- MoC in P-6m2, vacancy-assisted Cu migration, substitutional on the Mo site, paired with V_Mo: PBEsol on r²SCAN geometries (remark: not checked against measurements) solute-vacancy binding energy (positive if they attract) 0.49 eV
- α-Al2O3 in R-3c, (Si_Al–V_O) defect complex, charge -2, spin 1/2, about C1 symmetry, nucleus: Al with 5 O at 1.79 to 2.16 Å, 2.33 Å from the atom with the most spin: DD-PBE0 on HSE06 geometries (remark: the isotropic part lacks core polarization) isotropic ²⁷Al hyperfine coupling a 109 MHz, axial ²⁷Al hyperfine coupling b (A∥ = a + 2b) 6.03 MHz
- aniline adsorbed on amorphous SiO2 with 4.1 F per nm², molecularly adsorbed at 0.69 per nm²: RPBE-D3//r²SCAN+rVV10 (remark: not checked against measurements; one small patch, and a learned potential made the glass; the surface is metastable, as it has a lower form) adsorption energy (negative if bound) -0.61 eV
- a-In–Ga–Zn–O with cation ratio In:Ga:Zn = 1:4:1, O atom (bonded to 3 Ga; 3.65 Å from the defect) at interstitial H (charge -1; as a hydroxyl; nearest metals Ga at 2.4 Å, Zn at 2.6 Å, In at 2.8 Å, In at 2.9 Å and Ga at 3.2 Å): r²SCAN (remark: such values missed their lab check; a learned potential made the glass; metals trap two of the electrons, and in HSE06 such forms are almost never as stable as charge +1) quadrupole coupling C_Q of ¹⁷O 3.91 MHz, field-gradient asymmetry η 0.57
- the gas-phase dissociative electron attachment e⁻ + AlMe2(CF3) → AlMe(CF3)⁻ + CH3: CCSD(T)//ωB97X-D3(BJ) (remark: not checked against measurements) thermochemical threshold energy at 0 K 1.76 eV
- TiN in Fm-3m, free-standing [110] nanowire (d = 1.21 nm), 36 atoms per unit cell, composition Ti18N18: r²SCAN (remark: magnetic here, unlike the bulk, perhaps spuriously) mean change in bond length on relaxing from the ideal cut -1.4 %, largest distance between nuclei across the wire 11.0 Å
- gaseous Ti(SH)2, name: bis(sulfanyl)titanium: B2GP-PLYP-D3(BJ)//ωB97X-D3(BJ) (remark: not checked against measurements) vertical ionization energy 7.65 eV, adiabatic ionization energy 7.43 eV
- Si-I, Ir_Si, Δμ_i = 0 for all elements, relative to the elemental phases: r²SCAN with HSE06 band edges (remark: not checked against measurements) formation energy with Fermi level in mid gap 0.47 eV, most stable charge with Fermi level in mid gap 1 e
- atomic O adsorbed on Ir(111) precovered with 1.9 (MeCp) per nm², 1.61 nm² cell: rev-vdW-DF2 net Bader charge on the adsorbate -0.83 e, work function change on adsorption 0.06 eV, highest harmonic wavenumber of the adsorbate 481 cm-1
- amorphous In-Ga-Zn oxide (In:Ga:Zn = 3:1:2), 10 O atoms (those within 4 Å of the defect) at an O vacancy (charge 0; the missing O was bonded to 2 In and 1 Ga; nearest metals Ga at 1.5 Å, In at 1.8 Å, In at 2.5 Å, Ga at 3.4 Å and Zn at 3.5 Å): r²SCAN (remark: not checked against measurements; a learned potential made the glass) mean initial-state O 1s binding-energy shift (relative to the same atoms without the defect) -0.09 eV
- WSi2 in I4/mmm, free-standing [110] nanowire (d = 0.82 nm), 18 atoms per unit cell, composition W6Si12, T = 300 K, transport along the wire axis: r²SCAN (remark: not checked against measurements; partly reconstructed from the ideal cut) ballistic conductance 4.11 G₀, ballistic conductance per cross-sectional area 0.599 ×10¹⁵ S/m², ratio to the bulk's ballistic conductance per area 4.57, ratio to the bulk's conductivity (at the same constant relaxation time) 2.67
- Br2 on an amorphous HfO2 film surface with [OH] = 6.7 nm⁻², molecularly adsorbed at 0.84 per nm²: r²SCAN+rVV10 (remark: one small patch, and a learned potential made the glass) net Bader charge on the adsorbate -0.18 e, vacuum level shift on adsorption 0.52 eV